First-principles data

Crystal	Symmetry	Case	Functional	Remark	Result	experiment
beta-iron disilicide	-	under biaxial strain of +3% in the (100) plane	DFT (LDA)	-	calculated lowest direct band-gap energy E$_{dir}$ 0.705 eV	unstrained FeSi2 (β, Cmce): smallest direct gap = 0.87 eV (77 K, optical measurements)
SrN$_6$	P2$_1$/m, no. 11	-	DFT-PBEsol	-	electron effective mass m* 1.54 m₀	-
Cd$_2$GeSe$_4$	I$\bar{4}$2m, no. 121	-	rev-vdW-DF2	doubtful: it includes the strain energy of another functional's geometry	total energy with respect to the Aem2 structure -41.62 meV/atom	-
B8 magnesium telluride	-	under biaxial strain of +4.5% in the (0001) plane	TPSS	-	directionally averaged hole effective mass (harmonic mean) 0.262 m₀; strain energy per atom 31.27 meV/atom; mean in-plane stress σ$_∥$ (positive = tensile) 3.919 GPa	-
ordered Mg$_{0.2}$Cd$_{0.8}$O	I4/m, no. 87	+1% axial strain in the [100] direction	DFT (r2SCAN)	-	average volume per atom 12.5 A^3/atom	-
Sr$_4$CaZn	P4/mmm, no. 123	-	optPBE-vdW	-	density of states within about 0.2 eV of the Fermi energy 1.177 states/eV per atom	-
Ti3GaN2	P63/mmc	at 2.5 GPa	hybrid DFT (HSE06)	-	average volume per atom 11.5 A^3/atom	-
TiZrS2Se2	P-3m1	-	HSE06+D3(BJ)	-	calculated lowest direct band-gap energy E$_{dir}$ 0.963 eV	-